| Crystal | Symmetry | Case | Theory | Result |
|---|---|---|---|---|
| Hf<sub>5</sub>Ge<sub>3</sub> | P6<sub>3</sub>/mcm | - | MVS | near-Fermi-level density of states (DOS, window half-width ≈ 0.4 eV) 0.436 states/eV per atom |
| Co<sub>3</sub>PdTe<sub>8</sub> | C2/m | +1.6% uniaxial strain along [010], other dimensions held | WC | near-Fermi-level density of states (DOS, window half-width ≈ 0.4 eV) 0.621 states/eV per atom |
| CrWB<sub>8</sub> | Pmn2<sub>1</sub> | at 12 GPa | PBEsol | near-Fermi-level density of states (DOS, window half-width ≈ 0.4 eV) 0.108 states/eV per atom |
| Nb<sub>6</sub>Fe<sub>7</sub> | R-3m | at 2 GPa | HISS | near-Fermi-level density of states (DOS, window half-width ≈ 0.4 eV) 0.542 states/eV per atom; spin polarisation near the Fermi level 33.27 %; highest spin moment of any atom 2.978 μB |
| MnCo<sub>5</sub>Tl<sub>6</sub> | Cmmm | +2% biaxial strain in the (001) plane | r2SCAN | near-Fermi-level density of states (DOS, window half-width ≈ 0.4 eV) 0.613 states/eV per atom; spin polarisation near the Fermi level -44.76 %; highest spin moment of any atom 4.157 μB |
| Hf<sub>8</sub>Ni<sub>4</sub>As<sub>3</sub>P | Cm | +1.5% biaxial strain in the (001) plane | MGGAC | near-Fermi-level density of states (DOS, window half-width ≈ 0.4 eV) 0.616 states/eV per atom |
| SrGaP2O8 | C2/m | - | LAK | near-Fermi-level density of states (DOS, window half-width ≈ 0.4 eV) 0.618 states/eV per atom |
| TaVO<sub>4</sub> | Pmn2<sub>1</sub> | on the lattice of TaNbO4 | r2SCAN | near-Fermi-level density of states (DOS, window half-width ≈ 0.4 eV) 0.274 states/eV per atom; spin polarisation near the Fermi level 74.57 %; highest spin moment of any atom 1.929 μB |
| Zr<sub>6</sub>CN<sub>4</sub>O | C2 | +3% biaxial strain in the (001) plane | r²SCAN+SOC | near-Fermi-level density of states (DOS, window half-width ≈ 0.4 eV) 0.301 states/eV per atom |
| CoPt<sub>4</sub>Ge<sub>3</sub> | I4/mmm | on the lattice of CoPt4Cu3 | r2SCAN | near-Fermi-level density of states (DOS, window half-width ≈ 0.4 eV) 0.589 states/eV per atom; highest spin moment of any atom 1.818 μB |
| Na2VS2F | C2/m | - | r2SCAN | near-Fermi-level density of states (DOS, window half-width ≈ 0.4 eV) 0.312 states/eV per atom; highest spin moment of any atom 1.670 μB |
| Cr<sub>4</sub>SbP<sub>7</sub> | P1 | - | r2SCAN | near-Fermi-level density of states (DOS, window half-width ≈ 0.4 eV) 0.415 states/eV per atom |